BaRh2In2 (space group P4/nmm) by r2SCAN meta-GGA -> barium 5p occupation number per atom 5.9, occupied Ba 5p band centre relative to EF -13.33 eV, rhodium 4d occupation number per atom 8.6, occupied Rh 4d band centre relative to EF -1.82 eV, indium 5s occupation number per atom 1.3, occupied In 5s band centre relative to EF -5.67 eV
Cu4 Ni1 Y1 (space group P-6m2) by r2SCAN meta-GGA -> yttrium 4d occupation number per atom 2.3, occupied Y 4d band centre relative to EF -2.82 eV, nickel 3d occupation number per atom 8.9, occupied Ni 3d band centre relative to EF -1.66 eV, copper 3d occupation number per atom 9.7, occupied Cu 3d band centre relative to EF -3.26 eV
Cu1 Pd4 Zn5 (space group P4/mmm) by r2SCAN meta-GGA -> palladium 4d occupation number per atom 9.6, occupied Pd 4d band centre relative to EF -3.37 eV, copper 3d occupation number per atom 9.8, occupied Cu 3d band centre relative to EF -3.43 eV, zinc 3d occupation number per atom 10, occupied Zn 3d band centre relative to EF -7.57 eV
Ca1 O8 P2 Si1 (space group P-3) by r2SCAN meta-GGA -> silicon 3p occupation number per atom 1.0, VBM-referenced center of mass of the occupied Si 3p partial DOS -7.44 eV, phosphorus 3p occupation number per atom 1.1, VBM-referenced center of mass of the occupied P 3p partial DOS -5.59 eV, oxygen 2p occupation number per atom 5.1, VBM-referenced center of mass of the occupied O 2p partial DOS -3.12 eV
Cs5Au4I (space group P4/mmm) by r2SCAN meta-GGA -> cesium 5p occupation number per atom 6.0, VBM-referenced center of mass of the occupied Cs 5p partial DOS -8.52 eV, gold 5d occupation number per atom 10, VBM-referenced center of mass of the occupied Au 5d partial DOS -2.04 eV, iodine 5p occupation number per atom 5.7, VBM-referenced center of mass of the occupied I 5p partial DOS -1.85 eV
C26H38N6S2 (space group P-1) by r²SCAN+rVV10 -> sulfur 3p occupation number per atom 4.5, VBM-referenced center of mass of the occupied S 3p partial DOS -1.00 eV
Al3 Fe1 La1 (space group Pm-3m) by r2SCAN meta-GGA -> lanthanum 5d occupation number per atom 2.6, occupied La 5d band centre relative to EF -2.59 eV, lanthanum 4f occupation number per atom 0.2, occupied La 4f band centre relative to EF -1.69 eV, iron 3d occupation number per atom 7.2, occupied Fe 3d band centre relative to EF -2.24 eV
Rb3Np2O5F2 (space group Cmmm) by r²SCAN+U -> rubidium 4p occupation number per atom 5.9, VBM-referenced center of mass of the occupied Rb 4p partial DOS -10.46 eV, neptunium 6d occupation number per atom 1.5, VBM-referenced center of mass of the occupied Np 6d partial DOS -3.74 eV, neptunium 5f occupation number per atom 3.7, VBM-referenced center of mass of the occupied Np 5f partial DOS -1.23 eV
Na1 Si6 (space group Cmcm) by r2SCAN meta-GGA -> silicon 3p occupation number per atom 2.9, occupied Si 3p band centre relative to EF -4.71 eV
C4H9NO2 (space group C2/c) by r²SCAN+rVV10 -> carbon 2p occupation number per atom 2.7, VBM-referenced center of mass of the occupied C 2p partial DOS -4.47 eV, hydrogen 1s occupation number per atom 0.6, VBM-referenced center of mass of the occupied H 1s partial DOS -5.10 eV, oxygen 2p occupation number per atom 4.7, VBM-referenced center of mass of the occupied O 2p partial DOS -2.58 eV
Mg4 Rh5 W1 (space group P4/mmm) by r2SCAN meta-GGA -> tungsten 5d occupation number per atom 4.8, occupied W 5d band centre relative to EF -3.27 eV, rhodium 4d occupation number per atom 8.7, occupied Rh 4d band centre relative to EF -2.30 eV
cubic Laves phase SrPd2 (space group Fd-3m) by r2SCAN meta-GGA -> palladium 4d occupation number per atom 9.5, occupied Pd 4d band centre relative to EF -2.72 eV
SrAl12 (space group I4/mmm) by r2SCAN meta-GGA -> aluminum 3p occupation number per atom 2.1, occupied Al 3p band centre relative to EF -4.12 eV
LiCaGdS3 (space group C2/m) by r2SCAN meta-GGA -> gadolinium 5d occupation number per atom 1.9, gadolinium 4f occupation number per atom 7.1, VBM-referenced center of mass of the occupied Gd 4f partial DOS -4.01 eV, sulfur 3p occupation number per atom 5.0, VBM-referenced center of mass of the occupied S 3p partial DOS -1.75 eV
Al2 C1 Co1 Nb3 (space group Fd-3m) by r2SCAN meta-GGA -> niobium 4d occupation number per atom 4.1, occupied Nb 4d band centre relative to EF -2.79 eV, cobalt 3d occupation number per atom 7.9, occupied Co 3d band centre relative to EF -1.78 eV, aluminum 3p occupation number per atom 2.4, occupied Al 3p band centre relative to EF -3.26 eV
Ac3 Cs4 O8 Y1 (space group R-3m) by r2SCAN meta-GGA -> cesium 5p occupation number per atom 5.9, VBM-referenced center of mass of the occupied Cs 5p partial DOS -8.29 eV, yttrium 4d occupation number per atom 1.2, VBM-referenced center of mass of the occupied Y 4d partial DOS -1.52 eV, actinium 6d occupation number per atom 1.2, VBM-referenced center of mass of the occupied Ac 6d partial DOS -1.66 eV